DFT results

r²SCAN gives WNa<sub>2</sub>Se<sub>3</sub>S (#62) (without spin polarization) a ρ of 4.07 g/cc and a cohesive energy E<sub>c</sub> of 3.82 eV atom⁻¹. r²SCAN gives AgCr (#123) (without spin polarization) a ρ of 9.30 g/cc, a cohesive energy E<sub>c</sub> of 2.21 eV atom⁻¹ and a total DOS at the Fermi energy of 1.32 per eV per atom. r²SCAN+rVV10 predicts that MnVTa (#74) has a ρ of 11.26 g/cc, a cohesive energy E<sub>c</sub> of 5.72 eV atom⁻¹ and a total DOS at the Fermi energy of 0.511 per eV per atom. r²SCAN predicts that Mn3IrSi (P213) has a ρ of 9.20 g/cc, an energy above the convex hull of competing phases of -19 meV atom⁻¹, a cohesive energy E<sub>c</sub> of 4.78 eV atom⁻¹ and a total DOS at the Fermi energy of 0.43 per eV per atom. r²SCAN+U predicts that CoBiSrSbO<sub>6</sub> (#146) has a ρ of 7.31 g/cc and an energy above the convex hull of competing phases of 20 meV atom⁻¹. r²SCAN gives ZnMn<sub>3</sub>La<sub>2</sub>Ge<sub>4</sub> (#115) a ρ of 6.73 g/cc, an energy above the convex hull of competing phases of -3 meV atom⁻¹, a cohesive energy E<sub>c</sub> of 4.08 eV atom⁻¹ and a total DOS at the Fermi energy of 0.26 per eV per atom. r²SCAN predicts that Co3H2 (P-31c) has a ρ of 8.29 g/cc, an energy above the convex hull of competing phases of 78 meV atom⁻¹, a cohesive energy E<sub>c</sub> of 3.69 eV atom⁻¹ and a total DOS at the Fermi energy of 0.48 per eV per atom. r²SCAN gives W3Co2Al (P-1) a ρ of 14.20 g/cc, an energy above the convex hull of competing phases of 63 meV atom⁻¹, a cohesive energy E<sub>c</sub> of 6.27 eV atom⁻¹ and a total DOS at the Fermi energy of 0.44 per eV per atom. r²SCAN+rVV10 predicts that TiFeAsSe<sub>2</sub> (#11) has a ρ of 5.23 g/cc, an energy above the convex hull of competing phases of 145 meV atom⁻¹, a cohesive energy E<sub>c</sub> of 4.35 eV atom⁻¹ and a total DOS at the Fermi energy of 0.12 per eV per atom. r²SCAN+rVV10 predicts that Mo<sub>2</sub>Sb<sub>3</sub>P<sub>2</sub> (#123) has a ρ of 7.36 g/cc, an energy above the convex hull of competing phases of 359 meV atom⁻¹, a cohesive energy E<sub>c</sub> of 3.98 eV atom⁻¹ and a total DOS at the Fermi energy of 0.62 per eV per atom. r²SCAN gives MnV<sub>3</sub>Hf<sub>2</sub>H<sub>2</sub> (#12) a ρ of 9.26 g/cc, an energy above the convex hull of competing phases of 22 meV atom⁻¹, a cohesive energy E<sub>c</sub> of 4.59 eV atom⁻¹ and a total DOS at the Fermi energy of 0.37 per eV per atom. r²SCAN gives Mn<sub>2</sub>VTa (#225) a ρ of 10.98 g/cc, a cohesive energy E<sub>c</sub> of 4.86 eV atom⁻¹ and a total DOS at the Fermi energy of 0.275 per eV per atom. r²SCAN gives CsCl-type CuPd a ρ of 10.67 g/cc, an energy above the convex hull of competing phases of -15 meV atom⁻¹, a cohesive energy E<sub>c</sub> of 4.12 eV atom⁻¹ and a total DOS at the Fermi energy of 0.55 per eV per atom. r²SCAN+U+rVV10 predicts that V<sub>2</sub>SnO<sub>5</sub> (#14) has a ρ of 5.81 g/cc and an energy above the convex hull of competing phases of 33 meV atom⁻¹. PBEsol gives Mn2Fe5Be6 (R-3m) a ρ of 6.32 g/cc, an energy above the convex hull of competing phases of 61 meV atom⁻¹ and a total DOS at the Fermi energy of 0.77 per eV per atom. r²SCAN predicts that PtMgSr<sub>3</sub>O<sub>6</sub> (#167) has a ρ of 6.45 g/cc, an energy above the convex hull of competing phases of -34 meV atom⁻¹ and a cohesive energy E<sub>c</sub> of 5.21 eV atom⁻¹.